First-principles data

Calculations on a (110)-oriented film of Ti₃WRu₂ (about 9 Å thick, with Co for the outermost Ru) with vdW-DF-cx yield an electronic DOS in a window of about ±0.2 eV centered on the Fermi energy of 1.160 states/eV per atom and a largest local magnetic moment (spin contribution) of 0.002 μB.
Calculations on a (110) slab of tetragonal CaYS₂ (space group P4/mmm) (11.0 Å film) with HSE06 yield an electronic DOS in a window of about ±0.2 eV centered on the Fermi energy of 0.206 states/eV per atom.
Calculations on the (111) surface of Co (space group Fm-3m) (4.0 Å film) with LDA yield an electronic DOS in a window of about ±0.2 eV centered on the Fermi energy of 0.782 states/eV per atom, a degree of spin polarisation around E_F of -49.95 %, a largest local magnetic moment (spin contribution) of 1.687 μB, a magnetocrystalline anisotropy per atom (positive favours an easy axis over an easy plane) of 0.097 meV per atom, a MAE per unit area of the film (positive for easy axis) of 0.610 mJ/m² and a M_orb for the most magnetic atomic species of 0.056 μB.
Calculations on a (110) film of HfPt2Au (about 12 Å thick, with Ag for the outermost Au) with mBEEF yield an electronic DOS in a window of about ±0.2 eV centered on the Fermi energy of 0.350 states/eV per atom.
With HSE06+D3(BJ), we obtain for a 2D form of monoclinic NbMo₄SSe₉ (space group Cm) (1 layer) an electronic DOS in a window of about ±0.2 eV centered on the Fermi energy of 0.340 states/eV per atom.
With HSE06, we obtain for a (010) slab of orthorhombic Ag₅Al (space group Cmmm) (18.1 Å film) (remark: doubtful) an electronic DOS in a window of about ±0.2 eV centered on the Fermi energy of 0.265 states/eV per atom.
With BEEF-vdW, we obtain for a (010) slab of monoclinic PtSbAs (space group P2₁/c) (9.4 Å film) an electronic DOS in a window of about ±0.2 eV centered on the Fermi energy of 0.472 states/eV per atom.
With PBEsol, we obtain for a (11-20) slab of hexagonal CaHg₂ (space group P6/mmm) (4.9 Å film) (remark: doubtful) an electronic DOS in a window of about ±0.2 eV centered on the Fermi energy of 0.791 states/eV per atom.